Computed values

amorphous-phase InGaZnO$_4$, Zn atom (neighbours O at 1.89, 1.99, 2.01 and 2.02 Å; nearest metal Zn at 2.86 Å; 6.54 Å from the defect) at an O vacancy holding one H (charge 0; as H on metal; the missing O was bonded to 2 In and 1 Ga; nearest metals Ga at 2.1 Å, Ga at 2.3 Å, In at 2.5 Å, In at 2.7 Å and In at 3.4 Å) | HSE06 on r2SCAN geometries (remark: a learned potential made the glass; it may ionize in a larger cell; this form is never the stable one in HSE06) | net s spin on the atom (in its PAW sphere): 0.007 electrons | net p spin on the atom (in its PAW sphere): 0.004 electrons | net d spin on the atom (in its PAW sphere): 0.000 electrons